First-principles data

r2SCAN run on beta-Si3N4, vacancy–carbon defect pair (V(N)–C(Si)), charge state -1, at the N site coordinated by 3 Si at 1.73–1.74 Å (remark: the vacancy's electrons may be shared out unevenly) finished: net atomic charge from Bader analysis for one N atom 2.0 Å from the center of the defect = -1.92 e, 2-atom average of the N net atomic charge (Bader) at 2.1 Å from the defect center = -1.92 e, net atomic charge from Bader analysis for one Si atom 2.1 Å from the center of the defect = 2.21 e, net atomic charge from Bader analysis for one Si atom 2.2 Å from the center of the defect = 2.30 e, net atomic charge from Bader analysis for one N atom 2.8 Å from the center of the defect = -2.29 e, 2-atom average of the N net atomic charge (Bader) at 2.9 Å from the defect center = -2.29 e